Q: What does RPBE//rev-vdW-DF2 give for CO on Ru(0001) with 13.8 preadsorbed O atoms per nm² (periodic surface cell of 1.02 square nanometres) (remark: the same calculation in rev-vdW-DF2 missed its lab check on clean surfaces)?
A: The adsorption energy (negative if bound) is -0.07 eV and the change in adsorption energy from the clean surface (positive if weaker) is 1.58 eV.

Q: What does transition-state theory on HSE06-D3(BJ)//r2SCAN+rVV10 give for the reaction [C5HF6O2]* + Hf(NMe2)4 → NMe2* + [C5HF6O2]Hf(NMe2)3 (Hf(NMe2)4 = tetrakis(dimethylamido)hafnium) at a full inhibitor layer of hexafluoroacetylacetone (enol) (bound by Hhfac + NH2* → C5HO2F6* + NH3; 1.7 per nm²), less one molecule per cell, on a-Si3N4 with an areal density of 4.3 per nm² for NH2 and 4.3 per nm² for NH (lateral cell area 1.16 nm², under 10 Pa of gas) (remark: not checked against measurements; from a constrained structure, not a true saddle; its edge-sharing tetrahedra may be unusually reactive; one patch of a glass that a learned potential made; the slab has a lower form; with estimated vibrations)?
A: The log10 of the net rate per site in s⁻¹, ignoring competing reactions (150 °C) is -27.1, the log10 of the net rate per site in s⁻¹, ignoring competing reactions (250 °C) is -22.8 and the log10 of the net rate per site in s⁻¹, ignoring competing reactions (350 °C) is -19.8.